DFT results

| Crystal | Case | Functional | Remark | Result |
|---|---|---|---|---|
| Ge-doped AlSb (F-43m, 6.25% of Sb sites substituted, 1.1×10²¹ cm⁻³) | non-SOC calculation, ordered array of charge-neutral dopants, undoped r2SCAN+rVV10 cell parameters | LAK on r2SCAN geometries | not checked against measurements | Fermi level below the valence band edge 0.272 eV; Fermi level below the conduction band edge 1.870 eV |
| AlP (F-43m) with Zn on 1.56% of the Al sites (3.8×10²⁰ cm⁻³) | periodic array of neutral dopants, at the undoped r2SCAN lattice, no spin-orbit coupling | TASK on r2SCAN geometries | not checked against measurements | Fermi level below the valence band edge (undoped host with as many holes in jellium) 0.082 eV |
| Mg-doped GaSb (F-43m, 6.25% of Ga sites substituted, 1.1×10²¹ cm⁻³) | non-SOC calculation, ordered array of charge-neutral dopants, undoped r2SCAN+rVV10 cell parameters | LAK on r2SCAN geometries | not checked against measurements | Fermi level below the valence band edge (undoped host with as many holes in jellium) 0.387 eV |
| MoTe2 (2H polytype, P63/mmc) containing 4.1×10²⁰ V atoms per cm³ on 3.12% of its Mo lattice sites | layered bulk, neutral dopants in a periodic supercell, undoped r2SCAN+rVV10 lattice parameters, without SOC | LAK on r2SCAN+rVV10 geometries | not checked against measurements | Fermi level below the valence band edge (undoped host with as many holes in rigid bands) 0.104 eV; density of states at the Fermi level (undoped host with as many holes in rigid bands) 7.1e+21 per eV per cm³ |